First-principles data

## AgBi2RhO6 (space group R3)
r²SCAN+SOC results
remark: The undoped crystal's own electrons and holes change the coefficient by 10 μV/K or more up to 10¹⁹ per cm³ at 300 K, up to 10²⁰ at 600 K and up to 10²¹ at 900 K, and the second set's often at heavier doping and lower temperature too. Those values, of which some even have their sign reversed, hang on the gap, and on giving electrons and holes the same relaxation time. r2SCAN usually makes a gap too narrow. HSE06 gives these bands a gap of 0.86 eV
Seebeck coefficient at zero doping and T = 300 K: -146 μV/K
Seebeck coefficient at zero doping and T = 600 K: -114 μV/K
Seebeck coefficient at zero doping and T = 900 K: -100 μV/K

## Ag2AsAuS4 (space group I-4)
HSE06+SOC results
Seebeck coefficient at zero doping and T = 600 K: -505 μV/K
Seebeck coefficient at zero doping and T = 900 K: -332 μV/K